{"compound": "tetragonal HI2Rb", "space_group": "I4/mcm, No. 140", "method": "PBEsol", "remark": "doubtful", "CBM effective mass [mₑ]": 0.29}
{"compound": "hexagonal AuGaMn", "space_group": "P6_3/mmc, No. 194", "method": "vdW-DF", "remark": "doubtful: it includes the strain energy of another functional's geometry", "formation enthalpy [eV atom⁻¹]": 0.02}
{"compound": "rhombohedral AlInN2", "space_group": "R3m, No. 160", "method": "B3PW91", "calculated E_gap [eV]": 2.29, "experimental value": "Al0.5In0.5N (alloy, wurtzite, P63mc): optical gap 2.56 eV (film, sputtered on sapphire, degenerate n-type 10^20-10^21 cm-3, Burstein-Moss shifted)"}
{"compound": "orthorhombic Cs2Na2PoTe", "space_group": "Imma, No. 74", "method": "SCAN+rVV10", "harmonic average of the effective mass of holes over crystal directions [mₑ]": 0.888}
{"compound": "tetragonal Br4Cs2I2MgSr", "space_group": "I4/mmm, No. 139", "method": "PBEsol+D3", "remark": "doubtful: it includes the strain energy of another functional's geometry", "formation enthalpy [eV atom⁻¹]": -2.17}
{"compound": "trigonal BrCs3H2", "space_group": "P-3m1, No. 164", "method": "PBEsol", "average volume per atom [Å3/atom]": 35.9}
{"compound": "monoclinic Cr5Ti", "space_group": "C2/m, No. 12", "system": "-1.6% biaxial strain parallel to (010)", "method": "r²SCAN", "average volume per atom [Å3/atom]": 11.8}
{"compound": "CCl2Ti2 MXene", "method": "rVV10", "remark": "without LO-TO splitting", "top zone-centre optical mode [cm^-1]": 583}
{"compound": "orthorhombic Cu2TaTi3V2", "space_group": "Pmm2, No. 25", "method": "SevenNet-0 (machine-learned potential)", "isotropic aggregate V_S [km s⁻¹]": 2.190, "Debye temperature from elastic constants [K]": 299.0}
{"compound": "cubic PdRhSc2", "space_group": "Fm-3m, No. 225", "method": "PBEsol", "remark": "without LO-TO splitting", "top zone-centre optical mode [cm^-1]": 259}
{"compound": "CaCdZn2S4", "space_group": "Amm2", "system": "+1.5% uniaxial strain along [100], other dimensions held", "method": "HSE06", "calculated E_gap [eV]": 2.74}
{"compound": "tetragonal Cu2Ru", "space_group": "I4/mmm, No. 139", "method": "r²SCAN", "electronic density of states near the Fermi level (within about 0.2 eV) [states/eV per atom]": 0.763, "average band velocity magnitude at E_F [10⁵ m/s]": 4.395, "intraband plasma frequency ω_p (isotropic average) [eV]": 6.551, "in-plane Drude plasma frequency [eV]": 7.499, "Drude ħω_p (c-axis component) [eV]": 4.038, "orientation-averaged ρλ product [10⁻¹⁶ Ω m²]": 6.446}
{"compound": "tetragonal Br2CdCl2K2", "space_group": "I4/mmm, No. 139", "method": "WC", "lowest zone-centre optic mode frequency (negative when imaginary) [cm^-1]": 27.05}
{"compound": "monoclinic As4CdSr4Zn", "space_group": "Cm, No. 8", "system": "using the Ca4ZnCdAs4 cell parameters", "method": "HSE06", "calculated direct gap E_g,dir [eV]": 1.520}
{"compound": "tetragonal N6Ti2W3Zr", "space_group": "P4/mmm, No. 123", "method": "v2-sregTM", "electronic density of states near the Fermi level (within about 0.4 eV) [states/eV per atom]": 0.535}
{"compound": "tetragonal Al3GaN4", "space_group": "P-4m2, No. 115", "system": "-3.6% biaxial strain parallel to (001)", "method": "r²SCAN", "average volume per atom [Å3/atom]": 10.3}
{"compound": "Fe2CoGe", "space_group": "P4/mmm", "system": "-0.5% biaxial strain in the (100) plane", "method": "PBEsol", "remark": "without LO-TO splitting", "top zone-centre optical mode [cm^-1]": 296}
{"compound": "half-Heusler HfIrBi", "space_group": "F-43m", "method": "r2SCAN+rVV10", "average volume per atom [Å3/atom]": 21.8}
{"compound": "monoclinic BeCu2GeSSe3", "space_group": "Cm, No. 8", "method": "r2SCAN+rVV10", "average volume per atom [Å3/atom]": 19.2}
{"compound": "cubic CoInNiSc", "space_group": "F-43m, No. 216", "method": "HSE06", "lowest zone-centre optic mode frequency (negative when imaginary) [cm^-1]": 151.7}
{"compound": "cubic HfK2O6Ru", "space_group": "Fm-3m, No. 225", "system": "using the K2NbRuO6 cell parameters", "method": "r²SCAN", "e-ph coupling constant": 0.142, "conduction-electron mean free path at room temperature [nm]": 12.59}
{"compound": "Al2H5F", "space_group": "C2", "method": "PET-OMAD-S (machine-learned potential)", "K_0 [GPa]": 31}
{"compound": "rhombohedral C2N2Ti3V", "space_group": "R-3m, No. 166", "method": "PET-OMat-S (machine-learned potential)", "isotropic shear modulus μ (Hill approximation) [GPa]": 177.7, "Young's modulus E in the Hill approximation [GPa]": 433.3, "C11 [GPa]": 487.8, "C12 [GPa]": 136.3, "C13 [GPa]": 147.1, "C33 [GPa]": 481.0}
{"compound": "orthorhombic MnMoTi", "space_group": "Imma, No. 74", "method": "r²SCAN", "remark": "doubtful; without LO-TO splitting", "top zone-centre optical mode [cm^-1]": 371}
{"compound": "tetragonal Cd2Rh", "space_group": "P4/mmm, No. 123", "method": "AM05", "formation enthalpy [eV atom⁻¹]": -0.08}
{"compound": "rhombohedral Cd3MgSe7Zn3", "space_group": "R3m, No. 160", "method": "r²SCAN", "lattice parameter a [Å]": 4.164, "cell parameter along the c axis [Å]": 72.11, "crystallographic density D_x [g/cm3]": 5.109, "average distance from each atom to its closest neighbor [Å]": 2.515}
{"compound": "tetragonal MgSi2SrZn", "space_group": "I-4m2, No. 119", "method": "OFR2", "electronic density of states near the Fermi level (within about 0.2 eV) [states/eV per atom]": 0.227}
{"compound": "rhombohedral Ga3Hf2Zn", "space_group": "R-3m, No. 166", "method": "HSE06", "calculated E_gap [eV]": 0.00}
{"compound": "cubic AlO6Sr2Zr", "space_group": "Fm-3m, No. 225", "method": "r²SCAN", "room-temperature resistivity [μΩ·cm]": 33.9}
{"compound": "orthorhombic AgPt", "space_group": "Pmmn, No. 59", "method": "r2SCAN+SOC", "formation enthalpy [eV atom⁻¹]": -0.02}
{"compound": "tetragonal AuCu3Li2", "space_group": "P4/mmm, No. 123", "system": "using the Pd2AuCu3 cell parameters", "method": "HSE06", "calculated E_gap [eV]": 0.00}
{"compound": "CdHg3ZnSe5", "space_group": "Imm2", "method": "PBEsol", "lowest zone-centre optic mode frequency (negative when imaginary) [cm^-1]": 19.56}